DFT results

Cs2Cu2TiSe4 in P42/mcm by r2SCAN+rVV10 -> cesium 5p occupation number per atom 6.0, centre of gravity of the occupied Cs 5p states with respect to the top of the valence band -8.73 eV, copper 3d occupation number per atom 9.7, centre of gravity of the occupied Cu 3d states with respect to the top of the valence band -1.82 eV, titanium 3d occupation number per atom 2.8, centre of gravity of the occupied Ti 3d states with respect to the top of the valence band -2.24 eV
Ba3Pd3Ge in Cmcm by DFT-r2SCAN -> product of resistivity and electron mean free path along the least favourable axis 50.0 ×10⁻¹⁶ Ω m²